DFT results

amorphous Sb16S84
functional: r2SCAN+rVV10
remark: a learned potential made the glass
harmonic heat capacity at 100 K: 0.300 kJ/(kg K)
harmonic heat capacity at 150 K: 0.379 kJ/(kg K)
harmonic heat capacity at 200 K: 0.429 kJ/(kg K)
harmonic heat capacity at 250 K: 0.460 kJ/(kg K)
harmonic heat capacity at 300 K: 0.480 kJ/(kg K)
harmonic heat capacity at 400 K: 0.502 kJ/(kg K)

amorphous Si74Y15Ca11 oxynitride with 48% N
functional: r2SCAN+rVV10
remark: a learned potential made the glass
harmonic heat capacity at 500 K: 0.818 kJ/(kg K)
harmonic heat capacity at 600 K: 0.867 kJ/(kg K)

amorphous Fe73Nb14Ta13
functional: DFT (r2SCAN)
remark: a learned potential made the glass; some cells are partly ordered
harmonic heat capacity at 100 K: 0.189 kJ/(kg K)
harmonic heat capacity at 150 K: 0.247 kJ/(kg K)
harmonic heat capacity at 200 K: 0.275 kJ/(kg K)
harmonic heat capacity at 250 K: 0.291 kJ/(kg K)
harmonic heat capacity at 300 K: 0.299 kJ/(kg K)
harmonic heat capacity at 400 K: 0.309 kJ/(kg K)

amorphous Si30B15N55 (at.%, 2.854 g/cc)
functional: r2SCAN+rVV10
remark: a learned potential made the glass
harmonic heat capacity at 100 K: 0.153 kJ/(kg K)
harmonic heat capacity at 150 K: 0.309 kJ/(kg K)
harmonic heat capacity at 200 K: 0.463 kJ/(kg K)
harmonic heat capacity at 250 K: 0.603 kJ/(kg K)
harmonic heat capacity at 300 K: 0.724 kJ/(kg K)
harmonic heat capacity at 400 K: 0.913 kJ/(kg K)

amorphous (SnO2)0.78(SiO2)0.22
functional: r2SCAN+rVV10
remark: a learned potential made the glass
harmonic heat capacity at 100 K: 0.165 kJ/(kg K)
harmonic heat capacity at 150 K: 0.250 kJ/(kg K)
harmonic heat capacity at 200 K: 0.317 kJ/(kg K)
harmonic heat capacity at 250 K: 0.370 kJ/(kg K)
harmonic heat capacity at 300 K: 0.410 kJ/(kg K)
harmonic heat capacity at 400 K: 0.463 kJ/(kg K)

amorphous Ge44Se38Te18
functional: r2SCAN+rVV10
remark: a learned potential made the glass
harmonic heat capacity at 500 K: 0.289 kJ/(kg K)
harmonic heat capacity at 600 K: 0.290 kJ/(kg K)

amorphous Fe80.2B11.2Si8.6
functional: DFT (r2SCAN)
remark: a learned potential made the glass
harmonic heat capacity at 500 K: 0.490 kJ/(kg K)
harmonic heat capacity at 600 K: 0.498 kJ/(kg K)

amorphous Ga53Zn33W14 oxide
functional: r2SCAN+rVV10
remark: a learned potential made the glass
harmonic heat capacity at 500 K: 0.517 kJ/(kg K)
harmonic heat capacity at 600 K: 0.535 kJ/(kg K)

amorphous (SiO2)0.58(GeO2)0.3(ZrO2)0.12
functional: r2SCAN+rVV10
remark: a learned potential made the glass; the cells have voids
harmonic heat capacity at 100 K: 0.237 kJ/(kg K)
harmonic heat capacity at 150 K: 0.355 kJ/(kg K)
harmonic heat capacity at 200 K: 0.451 kJ/(kg K)
harmonic heat capacity at 250 K: 0.529 kJ/(kg K)
harmonic heat capacity at 300 K: 0.593 kJ/(kg K)
harmonic heat capacity at 400 K: 0.689 kJ/(kg K)

amorphous (Al2O3)0.653(BaO)0.347
functional: r2SCAN+rVV10
remark: a learned potential made the glass
harmonic heat capacity at 100 K: 0.216 kJ/(kg K)
harmonic heat capacity at 150 K: 0.328 kJ/(kg K)
harmonic heat capacity at 200 K: 0.423 kJ/(kg K)
harmonic heat capacity at 250 K: 0.501 kJ/(kg K)
harmonic heat capacity at 300 K: 0.562 kJ/(kg K)
harmonic heat capacity at 400 K: 0.647 kJ/(kg K)

amorphous B38C31N20H11 (at.%, 3.148 g/cc)
functional: r2SCAN+rVV10
remark: a learned potential made the glass; the glass is under strong stress
harmonic heat capacity at 100 K: 0.0781 kJ/(kg K)
harmonic heat capacity at 150 K: 0.212 kJ/(kg K)
harmonic heat capacity at 200 K: 0.386 kJ/(kg K)
harmonic heat capacity at 250 K: 0.576 kJ/(kg K)
harmonic heat capacity at 300 K: 0.764 kJ/(kg K)
harmonic heat capacity at 400 K: 1.10 kJ/(kg K)

amorphous W64B36
functional: DFT (r2SCAN)
remark: a learned potential made the glass
harmonic heat capacity at 100 K: 0.0970 kJ/(kg K)
harmonic heat capacity at 150 K: 0.124 kJ/(kg K)
harmonic heat capacity at 200 K: 0.143 kJ/(kg K)
harmonic heat capacity at 250 K: 0.157 kJ/(kg K)
harmonic heat capacity at 300 K: 0.167 kJ/(kg K)
harmonic heat capacity at 400 K: 0.181 kJ/(kg K)

amorphous Fe72Ta9B19
functional: DFT (r2SCAN)
remark: a learned potential made the glass
harmonic heat capacity at 500 K: 0.403 kJ/(kg K)
harmonic heat capacity at 600 K: 0.409 kJ/(kg K)

amorphous Ge8Te20Se72
functional: r2SCAN+rVV10
remark: a learned potential made the glass
harmonic heat capacity at 500 K: 0.278 kJ/(kg K)
harmonic heat capacity at 600 K: 0.280 kJ/(kg K)

amorphous (ZnO)0.595(SnO2)0.324(In2O3)0.081
functional: r2SCAN+rVV10
remark: a learned potential made the glass
harmonic heat capacity at 100 K: 0.193 kJ/(kg K)
harmonic heat capacity at 150 K: 0.277 kJ/(kg K)
harmonic heat capacity at 200 K: 0.341 kJ/(kg K)
harmonic heat capacity at 250 K: 0.388 kJ/(kg K)
harmonic heat capacity at 300 K: 0.421 kJ/(kg K)
harmonic heat capacity at 400 K: 0.463 kJ/(kg K)

amorphous (HfO2)0.809(Al2O3)0.064(ZrO2)0.128
functional: r2SCAN+rVV10
remark: a learned potential made the glass
harmonic heat capacity at 100 K: 0.122 kJ/(kg K)
harmonic heat capacity at 150 K: 0.185 kJ/(kg K)
harmonic heat capacity at 200 K: 0.236 kJ/(kg K)
harmonic heat capacity at 250 K: 0.274 kJ/(kg K)
harmonic heat capacity at 300 K: 0.302 kJ/(kg K)
harmonic heat capacity at 400 K: 0.339 kJ/(kg K)